Calculated properties

| crystal | space group | system | method | result |
|---|---|---|---|---|
| InGaY₄N₆ | No. 8 | - | r²SCAN | lowest optical phonon at the zone centre (negative if imaginary) 88.09 cm⁻¹; mean electronic relative permittivity 6.389; long-wavelength refractive index (mean over directions) 2.528 |
| COS | No. 160 | pressure: 3 GPa | LDA | lowest optical phonon at the zone centre (negative if imaginary) 162.7 cm⁻¹ |
| SnPt2S6 | C2/m | - | rVV10 | lowest optical phonon at the zone centre (negative if imaginary) 74.43 cm⁻¹ |
| In₅GaS₈ | No. 82 | [110] axis strained uniaxially by +1% | PET-OMAD-S (machine-learned potential) | lowest optical phonon at the zone centre (negative if imaginary) 32.96 cm⁻¹ |
| AuZn₅ | No. 189 | pressure: 10 GPa | PBEsol | lowest optical phonon at the zone centre (negative if imaginary) 104.5 cm⁻¹ |
| TaSe₂ | No. 166 | under +3.38% shear between [11̄00] and [112̄0] | rVV10 | lowest optical phonon at the zone centre (negative if imaginary) 131.4 cm⁻¹ |
| TaCuAl₄ | No. 123 | - | MACE-MPA-0 (machine-learned potential) | lowest optical phonon at the zone centre (negative if imaginary) 125.7 cm⁻¹ |
| Ca₂MgO₃ | No. 71 | pressure: 1.5 GPa | r2SCAN+D4 | lowest optical phonon at the zone centre (negative if imaginary) 56.16 cm⁻¹; mean electronic relative permittivity 3.441; long-wavelength refractive index (mean over directions) 1.855 |
| BaAg2TiF8 | P2/m | at 4 GPa | PBEsol | lowest optical phonon at the zone centre (negative if imaginary) 45.81 cm⁻¹; mean electronic relative permittivity 3.237; long-wavelength refractive index (mean over directions) 1.799 |
| KNa₂Sb | No. 225 | (001) biaxial strain, ε = +1.6% | PBEsol | lowest optical phonon at the zone centre (negative if imaginary) 84.33 cm⁻¹; mean lattice thermal conductivity at 300 K 0.993 W/(m K); lattice thermal conductivity across the c axis at 300 K 0.974 W/(m K); lattice thermal conductivity along the c axis at 300 K 1.031 W/(m K); mean lattice thermal conductivity at 300 K with a single isotope of each element 0.994 W/(m K) |
| Cs₂CaZn₂Se₃S | No. 8 | - | HSE06 | lowest optical phonon at the zone centre (negative if imaginary) 43.01 cm⁻¹ |
| NaLi2AcP2 | P-3m1 | - | r²SCAN | lowest optical phonon at the zone centre (negative if imaginary) 98.92 cm⁻¹; mean electronic relative permittivity 8.321; long-wavelength refractive index (mean over directions) 2.885 |
| Rb₃LiI₈ | No. 8 | - | r²SCAN | lowest optical phonon at the zone centre (negative if imaginary) -124.0 cm⁻¹; mean electronic relative permittivity 4.016; long-wavelength refractive index (mean over directions) 2.004 |
| Ba₃S₂Se | No. 164 | - | LDA | lowest optical phonon at the zone centre (negative if imaginary) 66.65 cm⁻¹ |
| BeAl₂SiN₄ | No. 121 | - | PET-OMAD-S (machine-learned potential) | lowest optical phonon at the zone centre (negative if imaginary) 364.9 cm⁻¹; mean lattice thermal conductivity at 300 K 113.4 W/(m K); lattice thermal conductivity across the c axis at 300 K 111.2 W/(m K); lattice thermal conductivity along the c axis at 300 K 117.7 W/(m K); mean lattice thermal conductivity at 300 K with a single isotope of each element 114.7 W/(m K) |
| In₃Ir₂Ag | No. 123 | - | HSE06 | lowest optical phonon at the zone centre (negative if imaginary) 36.15 cm⁻¹ |
| Te₂Se | No. 186 | pressure: 1.5 GPa | r2SCAN+D3(BJ) | lowest optical phonon at the zone centre (negative if imaginary) 24.73 cm⁻¹ |
| Rb₃As | No. 225 | - | AM05 | lowest optical phonon at the zone centre (negative if imaginary) 36.41 cm⁻¹ |
| ScAuO₂ | No. 194 | (0001) biaxial strain, ε = -0.5% | PBEsol | lowest optical phonon at the zone centre (negative if imaginary) 46.19 cm⁻¹; mean lattice thermal conductivity at 300 K 11.97 W/(m K); lattice thermal conductivity across the c axis at 300 K 10.63 W/(m K); lattice thermal conductivity along the c axis at 300 K 14.67 W/(m K); mean lattice thermal conductivity at 300 K with a single isotope of each element 11.98 W/(m K) |
| NaAgGa₂Te₄ | No. 82 | (001) biaxial strain, ε = -1.5% | PET-OMat-S (machine-learned potential) | lowest optical phonon at the zone centre (negative if imaginary) 24.73 cm⁻¹ |
| GaAlP2 | R3m | +0.75% biaxial strain in the (0001) plane | PBEsol | lowest optical phonon at the zone centre (negative if imaginary) 90.22 cm⁻¹ |
| Ti₃Mg₂ | No. 166 | under biaxial strain of -2.4% in the (0001) plane, other dimensions fixed | MACE-MPA-0 (machine-learned potential) | lowest optical phonon at the zone centre (negative if imaginary) 132.2 cm⁻¹ |
| ZrAl2 | P6/mmm | - | AM05 | lowest optical phonon at the zone centre (negative if imaginary) 142.4 cm⁻¹ |
| ScGa₂N₃ | No. 44 | - | PET-OMAD-S (machine-learned potential) | lowest optical phonon at the zone centre (negative if imaginary) 162.4 cm⁻¹; mean lattice thermal conductivity at 300 K 65.63 W/(m K); mean lattice thermal conductivity at 300 K with a single isotope of each element 69.42 W/(m K) |